First-principles data

[GGA-PBEsol] CsKPtF6 (space group F-43m): a = 8.705 Å, density ρ = 4.844 g/cm3, mean NN distance = 2.204 Å, smallest first-neighbour distance of fluorine = 1.952 Å, maximum first-shell F–neighbour separation r_max = 1.952 Å
[GGA-PBEsol] lead zirconium niobium oxide (Pb3ZrNb2O9) (space group P4mm), +1.6% [001] uniaxial strain: a = 4.061 Å, c = 12.49 Å, density ρ = 8.405 g/cm3, mean NN distance = 2.146 Å, smallest first-neighbour distance of oxygen = 1.967 Å, maximum first-shell O–neighbour separation r_max = 2.267 Å
[PBE+U] thallium zinc chromium fluoride (Tl2ZnCrF7) (space group Ima2): a = 10.86 Å, unit-cell edge length b = 8.471 Å, c = 7.750 Å
[GGA-PBEsol] W3Mo2 (space group Fmmm), -1% biaxial strain in the (001) plane: a = 3.114 Å, unit-cell edge length b = 4.404 Å, c = 22.46 Å, density ρ = 16.03 g/cm3, mean NN distance = 2.697 Å, smallest first-neighbour distance of tungsten = 2.697 Å
[GGA-PBEsol] Ni, (111) plane strained biaxially by -1%: a = 3.445 Å, density ρ = 9.536 g/cm3, mean NN distance = 2.423 Å, smallest first-neighbour distance of nickel = 2.423 Å, maximum first-shell Ni–neighbour separation r_max = 2.449 Å, strain perpendicular to the (111) plane = 0.594 % [measured: unstrained Ni (fcc, Fm-3m): a = 3.524 Å, density 8.8 g/cm³ (293 K)]
[GGA-PBE] tantalum oxide (Ta2O5) (space group Cmmm), (001) plane strained biaxially by +1.5%: a = 3.929 Å, unit-cell edge length b = 13.35 Å, c = 3.885 Å, density ρ = 7.205 g/cm3, mean NN distance = 1.968 Å, smallest first-neighbour distance of oxygen = 1.940 Å [measured: unstrained Ta2O5 (phase not stated): density 8.2 g/cm³ (given as specific gravity)]
[GGA-PBE] ordered In0.75Ga0.25As (space group R3m), +2.4% [0001] uniaxial strain: a = 4.283 Å, c = 43.17 Å, density ρ = 5.184 g/cm3, mean NN distance = 2.619 Å, smallest first-neighbour distance of gallium = 2.525 Å, maximum first-shell Ga–neighbour separation r_max = 2.595 Å
[GGA-PBEsol] MoMn3Ge4 (space group R3): a = 6.744 Å, c = 8.285 Å, density ρ = 8.416 g/cm3, mean NN distance = 2.421 Å